* Si-I, Pd(Si) defect, charge +1, spin 1/2, about C3v symmetry, nucleus: Si with 4 Si at 2.35 to 2.36 Å, 5.85 Å from the atom with the most spin, mean of 3 alike: r2SCAN on HSE06 geometries local spin population from Voronoi analysis 0.013 electrons